First-principles data

W2MoTeS2Se3, sheet
functional: Stillinger-Weber (force field)
mixing enthalpy ΔH_mix with respect to W2MoS3Se3 and W2MoTe3Se3 in the same 2D structure: 33.74 meV atom⁻¹

Ge7S2SeTe4 in Cm, neutral Ge vacancy (site 3 of 7), 42-atom cell
functional: PBE
largest displacement of a host atom: 0.345 Å

L12 FePd3(111) slab in Pm-3m, slab thickness = 4.4 Å
functional: PBEsol
net spin moment: 1.04 μ_B/atom

AlGaInO6Sc in R3
functional: PBE
mh* (harmonic average over directions): 1.686 m0
ΔE_mix vs. R3 InAlGa2O6 and R3 InSc2AlO6: -1.914 meV atom⁻¹